Calculated properties

K3CeBi2S6 (C2/m, no. 12) by r2SCAN+rVV10 => electron DOS effective mass 1.9 m_e, electron effective density of states (Nc) at 300 K 6.7e+19 cm^-3, energy separation to the next conduction band of the same spin 0.12 eV, absolute energy difference between the majority- and minority-spin conduction band edges 0.00 eV, hole DOS mass m_dh 22 m_e, valence-band effective DOS at 300 K 2.6e+21 cm^-3
Ca5In2Sb6 (Pbam) by r2SCAN+rVV10 => electron DOS effective mass 0.68 m_e, electron effective density of states (Nc) at 300 K 1.4e+19 cm^-3, E_CB2 − E_CB1 0.00 eV, m_h* 0.41 m_e, hole DOS mass m_dh 1.3 m_e, valence-band effective DOS at 300 K 3.8e+19 cm^-3